Simulation summary

| formula | system | method | remark | result |
|---|---|---|---|---|
| W(110) with adsorbed W(CH3)Cl4 | - | rev-vdW-DF2 | - | q_Bader(ads) -1.35 e; Δφ on adsorption at 1.14 nm² per adsorbate -0.01 eV; harmonic ν_max of the adsorbate 3021 cm^-1 |
| NH3(ads) on CO-precovered Mo(110) with a CO areal density of 7.1 × 10^14 cm⁻² | 1.12 nm² of surface per periodic cell | rev-vdW-DF2 | - | q_Bader(ads) 0.14 e; ΔΦ_ads -0.76 eV; harmonic ν_max of the adsorbate 3421 cm^-1 |
| SiH3(NMe2) adsorbed on hydroxylated β-Ga2O3(010), with 5.8 terminal OH and 5.8 bridging OH per nm² | 0.73 intact molecules per nm² | r²SCAN+rVV10 | - | total Bader charge summed over the adsorbate atoms, net of nuclear charge 0.07 e; ΔE_vac on adsorption -0.37 eV |
| HCO adsorbed on Si-terminated C54-TiSi2(111) | - | rev-vdW-DF2 | some starts fell apart, so it may be short-lived | q_Bader(ads) -1.73 e; Δφ on adsorption at 1.36 nm² per adsorbate -0.05 eV; harmonic ν_max of the adsorbate 3049 cm^-1 |
| BCl3 adsorbed on fluorinated bixbyite Y2O3(111) with 3.1 bridging F per nm² | 0.52 intact molecules per nm² | r²SCAN+rVV10 | - | total Bader charge summed over the adsorbate atoms, net of nuclear charge -0.02 e; ΔE_vac on adsorption 0.57 eV |
| Ir(acac)2 adsorbed on Si-terminated IrSi(011) (axes b < a < c) | acac: acetylacetonate | rev-vdW-DF2 | - | q_Bader(ads) -1.82 e; Δφ on adsorption at 1.57 nm² per adsorbate -1.10 eV; harmonic ν_max of the adsorbate 3108 cm^-1 |
| atomic C adsorbed on Ru(0001) precovered with 3.9 CO per nm² | 1.02 nm² cell | rev-vdW-DF2 | - | q_Bader(ads) -0.61 e; ΔΦ_ads 0.05 eV; harmonic ν_max of the adsorbate 579 cm^-1 |
| SiMe3(OH) adsorbed on Si(100)-(2×1), with one Cl on each dimer atom | 0.85 intact molecules per nm² | r²SCAN+rVV10 | - | total Bader charge summed over the adsorbate atoms, net of nuclear charge 0.00 e; ΔE_vac on adsorption 0.02 eV |